formula; space group; case; method; remark; result
Ruddlesden-Popper Sr3Ti2O7 with 2 La for Sr and 2 Na for Sr in 2 formula units; -; lowest arrangement found, stress-free, space group Cc, the ideal Ruddlesden-Popper cell's axes a ≤ b, single domain at 0 K and fixed strain; r²SCAN+rVV10 with PBEsol's Born charges and ε∞; "this method missed its lab check; the cell is polar, so this may be a frozen ferroelectric's response"; "mean static relative permittivity 53.0; static dielectric tensor component εaa 71.0; b-axis static k value 71.1; zero-frequency relative permittivity for E ∥ c 17.0"
an interstitial H2 molecule in amorphous In-Zn oxide (In:Zn = 2:1); -; -; DD-PBE0; "a learned potential made the glass; not checked against measurements; only 4 of 8 sites gave a value"; "standard deviation over sites beside voids of the lowest single-hop barrier (charge 0, from one H on metal and a hydroxyl to H2) 0.32 eV; standard deviation across sites adjoining voids of the lowest barrier height ΔE‡ for one-step conversion of H2 to M–H plus hydroxyl (net charge 0) 0.11 eV; standard deviation of the lowest single-hop H2 migration barrier over void-adjacent sites in charge state 0 0.31 eV"
gaseous AlCl(NEt2); -; name: chloro(diethylamido)aluminium; ωB97X-D3(BJ); -; "charge on the Al atom from Hirshfeld population analysis (HPA) 0.38 e; charge on the Cl atom from Hirshfeld population analysis (HPA) -0.24 e; Hirshfeld fragment charge q(NEt2) -0.14 e; Hirshfeld spin density on Al 0.78; Hirshfeld spin density on Cl 0.10; Hirshfeld spin population of the diethylamido group 0.12"
polar orthorhombic (Pca21) HfO2 with Ba on 3.12% of the cation sites and compensating vacancies on 1.56% of the O sites; -; clamped to the polar phase's (001) plane at +3% biaxial strain, in its own lowest orientation, one quasi-random Hf31BaO63 cell; DFT-LDA; not checked against measurements; relative energy with respect to the ferroelectric Pca2_1 film -27.1 meV per formula unit
amorphous MgSiO3; -; reaction Si-O + NH3 → Si-NH2 + H-O of one molecule with one Si-O bond, at one 1.62 Å bond picked as typical, with the attacked Si bonded to 4 O, and the leaving O to 1 Si and 3 Mg at angles of 80°, 128° and 139° to the bond; r²SCAN+rVV10; "a learned potential made the glass; other bonds change too; includes a settling of the glass itself; counted from a lower form of the glass"; reaction-energy zero-point correction ΔZPE (free gas and pristine glass as reference) 0.15 eV
titanium carbide; Fm-3m, no. 225; slip by 1/2[1-10] on (110), compressed by 3% perpendicular to the plane, with the work term for that constant stress included; r2SCAN meta-GGA; not checked against measurements; "unstable stacking energy, atoms relaxed only perpendicular to the fault plane 3066 mJ/m²; normalized displacement at the GSFE curve maximum, with atoms relaxed only normal to the fault plane 0.5; ideal shear strength (atoms relaxed only normal to the slip plane) 33.57 GPa"
slab of Si(111) in which every first-layer atom is bonded to one CH3; -; etch step (*Si)3Si(CH3) + HCl(g) → (*Si)2SiCl(CH3) + *SiH (HCl breaking the Si-Si back bond), 1.15 nm² surface cell; HSE06-D3(BJ)//r²SCAN+rVV10 with a CCSD(T) cluster correction; r2SCAN+rVV10 missed its lab check on barriers; "reaction barrier measured from the adsorbed initial state 2.39 eV; TS energy relative to isolated reactants 2.27 eV; backward activation energy Ea,b 1.26 eV"
added Mo atom in a-GeO2; -; charge +3 e, most stable site in each amorphous cell, cell-averaged; r2SCAN meta-GGA; a learned potential made the glass; "QTAIM charge of Mo 2.57 e; total magnetisation 1 μ_B"